Simulation summary

| compound | case | functional | mean bond distance of the stretching bonds [Å] |
|---|---|---|---|
| α-cristobalite SiO2(101) with 4.9 single silanols per nm² | band of the Si-O stretch of OH bonded to Si (mixed with the motion of the slab's own bonds; 3 modes per cell) at the reacting site before the step Hf-O-H* + ZnEt2 → Hf-O-ZnEt* + C2H6 (earlier: HfCl4 binds at O-H and loses Cl as HCl, then H2O replaces the grafted group's Cl with OH, releasing HCl (three times)), 1.6 nm² cell | rev-vdW-DF2 | 1.633 |